Simulation summary

NaTl2MnBr6 [P-1] | r2SCAN+U+rVV10 shifted to the HSE06 gap | refractive index extrapolated to infinite wavelength: 2.36 | clamped-ion dielectric permittivity ε(∞): 5.55 | optical constant n at 589 nm: 1.90 | optical birefringence (λ → ∞): 0.313 | Δn(589 nm): 0.307 | direct optical absorption onset E_onset at 1 μm⁻¹: 1.07 eV
FrHTe [Amm2] | r2SCAN+rVV10 shifted to the HSE06 gap | refractive index extrapolated to infinite wavelength: 2.16 | clamped-ion dielectric permittivity ε(∞): 4.65 | optical constant n at 589 nm: 2.36 | optical birefringence (λ → ∞): 0.554 | Δn(589 nm): 0.885 | direct optical absorption onset E_onset at 1 μm⁻¹: 2.95 eV
C5H11NNiO7S [P2_1] | r2SCAN+rVV10 shifted to the HSE06 gap | refractive index extrapolated to infinite wavelength: 1.65 | clamped-ion dielectric permittivity ε(∞): 2.73 | optical constant n at 589 nm: 1.67 | optical birefringence (λ → ∞): 0.057 | Δn(589 nm): 0.063 | Abbe number: 52
ordered Ba0.8Ca0.2Te [R-3m] | r2SCAN+rVV10 shifted to the HSE06 gap | refractive index extrapolated to infinite wavelength: 2.35 | clamped-ion dielectric permittivity ε(∞): 5.53 | optical constant n at 589 nm: 2.56 | optical birefringence (λ → ∞): 0.007 | Δn(589 nm): 0.013 | direct optical absorption onset E_onset at 1 μm⁻¹: 2.75 eV
TlBa2LaF8 [I-4m2] | r2SCAN shifted to the HSE06 gap | refractive index extrapolated to infinite wavelength: 1.60 | clamped-ion dielectric permittivity ε(∞): 2.57 | optical constant n at 589 nm: 1.62 | optical birefringence (λ → ∞): 0.001 | Δn(589 nm): 0.002 | Abbe number: 53
KBeScS3 [Cmcm] | r2SCAN shifted to the HSE06 gap | refractive index extrapolated to infinite wavelength: 2.20 | clamped-ion dielectric permittivity ε(∞): 4.82 | optical constant n at 589 nm: 2.31 | optical birefringence (λ → ∞): 0.153 | Δn(589 nm): 0.207 | Abbe number: 14
Mg2ZnAs2 [P3m1] | r2SCAN shifted to the HSE06 gap | refractive index extrapolated to infinite wavelength: 3.25 | clamped-ion dielectric permittivity ε(∞): 10.6 | optical constant n at 589 nm: 3.79 | optical birefringence (λ → ∞): 0.097 | Δn(589 nm): 0.180 | direct optical absorption onset E_onset at 1 μm⁻¹: 1.55 eV
AuN2Te [P-1] | r2SCAN+rVV10 shifted to the HSE06 gap | refractive index extrapolated to infinite wavelength: 2.59 | clamped-ion dielectric permittivity ε(∞): 6.71 | optical constant n at 589 nm: 3.17 | optical birefringence (λ → ∞): 0.896 | Δn(589 nm): 1.995 | direct optical absorption onset E_onset at 1 μm⁻¹: 1.93 eV
Tl2Ra2Cu2HgO8 [I4mm] | r2SCAN shifted to the HSE06 gap | refractive index extrapolated to infinite wavelength: 2.43 | clamped-ion dielectric permittivity ε(∞): 5.88 | optical constant n at 589 nm: 2.55 | optical birefringence (λ → ∞): 0.138 | Δn(589 nm): 0.503 | direct optical absorption onset E_onset at 1 μm⁻¹: 1.74 eV
C5H9NO6P2S [P-1] | r2SCAN+rVV10 shifted to the HSE06 gap | refractive index extrapolated to infinite wavelength: 1.72 | clamped-ion dielectric permittivity ε(∞): 2.96 | optical constant n at 589 nm: 1.75 | optical birefringence (λ → ∞): 0.178 | Δn(589 nm): 0.199 | Abbe number: 38
Ca2SnRuO6 [P2_1/c] | r2SCAN shifted to the HSE06 gap | refractive index extrapolated to infinite wavelength: 2.25 | clamped-ion dielectric permittivity ε(∞): 5.08 | optical constant n at 589 nm: 2.95 | optical birefringence (λ → ∞): 0.095 | Δn(589 nm): 1.120 | direct optical absorption onset E_onset at 1 μm⁻¹: 2.04 eV
C22H18F4I2N2S2 [P-1] | r2SCAN+rVV10 shifted to the HSE06 gap | refractive index extrapolated to infinite wavelength: 1.85 | clamped-ion dielectric permittivity ε(∞): 3.44 | optical constant n at 589 nm: 1.92 | optical birefringence (λ → ∞): 0.320 | Δn(589 nm): 0.359 | Abbe number: 18